* C2V2W (space group No. 166): r²SCAN formation energy -0.33 eV/atom
* AlBa3In3Pt3Zn2 (space group No. 8): r2SCAN+SOC formation energy -0.67 eV/atom
* BrIIn2Te2 (space group No. 8): r2SCAN+D3(BJ) formation energy -0.70 eV/atom
* AgF2K (space group No. 194): PET-MAD-S 1.6 (machine-learned potential) formation energy -2.03 eV/atom
* Tl2Ga2Se3Te (space group R3m): rVV10 formation energy -0.26 eV/atom
* NiP4Pd3Ru4 (space group No. 215): BEEF-vdW formation energy -0.43 eV/atom
* Na2MgSnTe4 (space group P2/m): r²SCAN formation energy -0.74 eV/atom
* CrHfTi2 (space group No. 71): RPA@r2SCAN formation energy 0.06 eV/atom
* LaO4Sb (space group No. 88): HSE formation energy -2.38 eV/atom
* AsKO5Zr (space group No. 15): GGA-PBEsol formation energy -2.30 eV/atom
* CdPb3S2Se2 (space group No. 25): r²SCAN formation energy -0.66 eV/atom
* AgAuGa2Zr8 (space group No. 89): r²SCAN formation energy -0.35 eV/atom
* Co2Ga3Ni (space group No. 123): GGA-PBEsol formation energy -0.35 eV/atom
* MgMnAu3Sn (space group R3m): SevenNet-0 (machine-learned potential) (remark: not the ground state) formation energy -0.16 eV/atom
* BaS4SrZr (space group No. 11): r²SCAN formation energy -2.14 eV/atom
* Bi3Cd3GaIn2S3 (space group No. 8): HSE (remark: doubtful: it includes the strain energy of another functional's geometry) formation energy -0.35 eV/atom
* GeO8SnZr2 (space group No. 82): N12 formation energy -2.55 eV/atom
* Cd4S3Se (space group No. 139): LAK formation energy -0.77 eV/atom
* Mo4TaW (space group No. 65): GGA-PBEsol formation energy -0.10 eV/atom
* Cd3LiO4Rb (space group No. 8): DFT-LDA (remark: doubtful: it includes the strain energy of another functional's geometry) formation energy -1.44 eV/atom
* InS3Sb (space group No. 161): DFT-LDA formation energy -0.47 eV/atom
* SiY2 (space group No. 140): MACE-MPA-0 (machine-learned potential) formation energy -0.58 eV/atom
* AcLuO2Se (space group No. 12): MACE-MPA-0+D3(BJ) (machine-learned potential) formation energy -3.18 eV/atom
* CdS2SeTeZn3 (space group No. 25): r²SCAN formation energy -0.78 eV/atom
* Rh2TaZn (space group No. 139): HSE (remark: doubtful: it includes the strain energy of another functional's geometry) formation energy -0.79 eV/atom
* GaSe (space group Fm-3m): PET-MAD-S 1.6 (machine-learned potential) formation energy -0.39 eV/atom [measured: GaSe (phase not stated): formation enthalpy -161.2 kJ/mol]
* As3GaN4 (space group No. 156): r²SCAN formation energy 0.75 eV/atom
* AlCZr (space group No. 129): r²SCAN formation energy -0.66 eV/atom
* GaBrI2 (space group P-1): rVV10 formation energy -0.90 eV/atom
* CoInZnZr (space group No. 216): r²SCAN formation energy -0.19 eV/atom
* NbPt2Zn (space group No. 123): GGA-PBEsol formation energy -0.36 eV/atom
* AlB2Ru2 (space group No. 127): AM05 formation energy -0.38 eV/atom